Simulation summary

GeSiCSn (P3m1) by DFT (PBEsol) → formation energy from the elements 0.4 eV per atom
B4P3N (P-43m, no. 215) by DFT (PBEsol) → formation energy from the elements -0.3 eV per atom
Cu2NiPt (Cm, no. 8) by DFT (PBEsol) → formation energy from the elements 0.0 eV per atom
Mg3AsP (Cmme, no. 67) by DFT (PBEsol) → formation energy from the elements -0.5 eV per atom
HgCdSe2 (P3m1, no. 156) by revPBE (remark: doubtful: it includes the strain energy of another functional's geometry) → formation energy from the elements -0.4 eV per atom
Al4InSb5 (Imm2, no. 44) by vdW-DF-cx (remark: doubtful: it includes the strain energy of another functional's geometry) → formation energy from the elements -0.1 eV per atom
MgK2Cl4 (I4/mmm, no. 139) by DFT (PBEsol) → formation energy from the elements -2.0 eV per atom
Nb4C3N (Pm-3m, no. 221) by r2SCAN meta-GGA → formation energy from the elements -0.8 eV per atom